Calculated properties

crystal  space group  case  method  remark  compression modulus [GPa]  measured
Ge1 Hf1 Li1 Rh1  F-43m, #216  -  WC  -  151  -
Be4 Ge1 Os1  F-43m, #216  keeping the Be4FeGe lattice  DFT-PBEsol  -  273  -
Pt (platinum)  -  -  DFT-PBEsol  doubtful  290  bulk modulus 280 GPa (isothermal)
C4 Mo1 Nb2 Ta1  P-1, #2  P-1 ordering  DFT-PBEsol  -  328  -
L12 Ni3Sn  Pm-3m  -  PET-OMat-S (machine-learned potential)  -  163  -
Nb1 Rh2  Fd-3m, #227  keeping the NbCo2 lattice  DFT-HSE06  -  641  -
Pt1 Ru1 Sc2  Fm-3m, #225  -  PET-MAD-S 1.6 (machine-learned potential)  -  140  -
Mo1 Nb4 Ti1  F-43m, #216  -  PET-OMat-S (machine-learned potential)  -  168  -
Cu4 P5 U2  I4/mmm, #139  -  PET-OMat-S (machine-learned potential)  -  123  -
As2 Ba3 P1  P-62m, #189  -  PET-OMat-S+D3(BJ) (machine-learned potential)  -  36  -
P1 Ru1 Sb1  Pmn21, #31  -  DFT-r2SCAN  -  155  -
Ga2 Se1 Te1  P63mc, #186  -  rev-vdW-DF2  -  27  -
Ba2 Cd1 Ga7  P-4m2, #115  -  PET-OMat-S (machine-learned potential)  -  43  -
Nb1 Si2 Ti3  Cmmm, #65  -  PET-OMat-S (machine-learned potential)  -  150  -
HfFeIr2  P4/mmm  -  DFT-PBEsol  -  248  -
Pt1 Ru1 Ti4  P4/mmm, #123  -  MACE-MPA-0 (machine-learned potential)  -  181  -
Te4 Ti1 Zn2  I-42m, #121  -  PET-OMAD-S (machine-learned potential)  -  26  -
Ga1 In1 Ni4 Ti2  P4/mmm, #123  -  PET-OMat-S (machine-learned potential)  -  145  -
As1 Ga2 P1  Pmc21, #26  -  DFT-PBEsol  -  77  -
Cu1 Hf1 Ir1  Cmcm, #63  -  DFT-r2SCAN  -  196  -
La4Os4AlGa  C2  -  PET-OMat-S (machine-learned potential)  -  91  -
N6 Ti1 V1 Zr4  Amm2, #38  -  PET-OMat-S (machine-learned potential)  -  235  -
Co3 Ni7 Pd1 Pt1  Fmmm, #69  -  EAM (force field)  -  186  -
Be1 Cu2 Ge1 S4  I-4, #82  -  PET-OMAD-S+D3(BJ) (machine-learned potential)  -  95  -